Computed values

crystal & case & method & remark & shortest bond length Ru-H [Å] & longest bond length Ru-H [Å] & shortest bond length Ru-Ru [Å] & longest bond length Ru-Ru [Å] & bond length Ru-O (to the adsorbate) [Å] \\
\hline
Ru(0001) surface with a monolayer of hydrogen adsorbed at fcc hollow sites & surface Ru atom (bonded to 2 H and 9 Ru, and to O of the adsorbate; level with the adsorbate-free surface's top heavy atom; one of 3 alike) beside reacted O2 (turned into HO2 (with H from the slab, on Ru)), surface concentration Γ = 0.99 nm⁻² & r²SCAN+rVV10 & other products may be lower & 1.88 & 1.92 & 2.58 & 2.77 & 2.13 \\